Computed values

We ran r2SCAN+D3(BJ) on POI3 (Pmn21) (+1% uniaxial strain along [001]) and found that its computed E_gap is 2.28 eV.
We ran vdW-DF-C09 on Ba2Ge2AsP3 (C2) (+1.6% uniaxial strain along [001], other dimensions held) and found that its computed E_gap is 0.15 eV.
When InB3N4 (Cm) is calculated with HSE06 hybrid DFT, the computed E_gap is 1.52 eV.
When MnAu14Sn (P4/mmm) is calculated with HSE06 hybrid DFT, the computed E_gap is 0.00 eV.
When MgCdZn4O6 (P3) (+3% biaxial strain in the (0001) plane) is calculated with r2SCAN meta-GGA, the computed E_gap is 1.40 eV.
We ran HSE12 on CaO2 (I41/amd) (remark: doubtful) and found that its computed E_gap is 1.37 eV.
We ran GGA-PBEsol on HfRh2P2 (P-3m1) and found that its computed E_gap is 0.00 eV.
We ran HSE06 hybrid DFT on TiPd (P4/mmm) and found that its computed E_gap is 0.00 eV.
We ran HSEsol on Zn3CdHgSeTe4 (Pm) (-1.5% uniaxial strain along [010]) and found that its computed E_gap is 0.64 eV.
When Nb5Ag (Cmmm) (-1.6% uniaxial strain along [001]) is calculated with TASK, the computed E_gap is 0.00 eV.
When FeCo3Si2 (C2/m) (at 10 GPa) is calculated with HSE12s, the computed E_gap is 0.00 eV.
When LiCoC4O4 (P-43m) (at 6 GPa) is calculated with HSE06 hybrid DFT, the computed E_gap is 5.59 eV.